compound  symmetry  system  functional  electronic DOS in a window of about ±0.4 eV centered on the Fermi energy [states/eV per atom]
WP2  C2/m  Ag substituting for W, 16.7% Ag  r2SCAN meta-GGA  0.331